DFT results

At the r2SCAN meta-GGA level, Fe2Pt in I41/amd shows a computed band gap of 0.0 eV.
According to r2SCAN+rVV10, against HSE06's band edges, H_i in wurtzite aluminium arsenide in P63mc, no. 186 has a defect's donor level, below the conduction-band bottom of 1.54 eV, a defect's acceptor level, above the valence-band top of 0.87 eV, a defect's deepest level, from the nearer band edge of 0.87 eV and a formation energy of interstitial H⁺ at the valence-band top of 1.29 eV.
According to RPBE, the (010) surface of Ca2YAu3 in Cmmm has an adsorption energy of N by RPBE of 0.20 eV.
According to r2SCAN meta-GGA, O in dilute solid solution in Lu4TaC4 in C2/m, no. 12 has a heat of solution of O on C's site of -6.92 eV, a heat of solution of O on C's site at saturation of -0.31 eV and a change of volume by one atom of O on C's site of -2.6 Å³.
At the r2SCAN meta-GGA level, Cs4NaSnWO3F9 in P21/m, no. 11 shows a density of 5.13 g/cm³ and a cohesive energy of 4.52 eV/atom.
At the HSE06 hybrid DFT level, TaMoO4 in P-421m, no. 113 shows a computed least direct gap of 2.21 eV and a density of 7.99 g/cm³.
According to r2SCAN+rVV10, Cs6Na3Cl2 in P4/mbm, no. 127 has a density of 2.32 g/cm³ and a cohesive energy of 1.74 eV/atom.
At the r2SCAN meta-GGA level, NaY2BiS2 in P-3m1, no. 164 shows a volume of 26 Å³/atom.